First-principles data

r2SCAN+rVV10 with HSE06 band edges gives P213 RhSi(110) on Pa-3 PtAs2(110) (remark: this method failed a lab check: a barrier's change between two metals on one substrate) an electron barrier of 0.24 eV.